Calculated properties

r2SCAN+rVV10 run on γ-InSe (R3m), interstitial C (remark: a lower state may be missing; the spin is unsure) finished: unpaired electron count at charge +1 = 1, unpaired electron count at charge 0 = 0.0, on-site magnetic moment of C in the +1 charge state, integrated over the PAW sphere = 0.08 μ_B
r2SCAN meta-GGA run on B-Ta2O5 (No. 15), Rh substituting for Ta (RhTa) (remark: the spin is unsure) finished: unpaired electron count at charge -2 = 0.0, unpaired electron count at charge -3 = 1, on-site magnetic moment of Rh in the +3 charge state, integrated over the PAW sphere = 0.72 μ_B, on-site magnetic moment of Rh in the +2 charge state, integrated over the PAW sphere = 0.93 μ_B, on-site magnetic moment of Rh in the +1 charge state, integrated over the PAW sphere = 1.24 μ_B, on-site magnetic moment of Rh in the 0 charge state, integrated over the PAW sphere = 0.97 μ_B
r2SCAN meta-GGA run on ScAl7N8 (Cm), interstitial Ta, an ordered alloy (remark: the spin is unsure; a lower state may be missing) finished: unpaired electron count at charge +5 = 0.0, unpaired electron count at charge +4 = 1, unpaired electron count at charge +3 = 2, unpaired electron count at charge 0 = 1, unpaired electron count at charge -2 = 1, on-site magnetic moment of Ta in the +4 charge state, integrated over the PAW sphere = 0.55 μ_B
r2SCAN meta-GGA run on alpha-AlF3, Cr in an interstitial position (Cr_i) (remark: a lower state may be missing) finished: unpaired electron count at charge +2 = 4, unpaired electron count at charge +1 = 5, on-site magnetic moment of Cr in the +2 charge state, integrated over the PAW sphere = 3.48 μ_B, on-site magnetic moment of Cr in the +1 charge state, integrated over the PAW sphere = 4.10 μ_B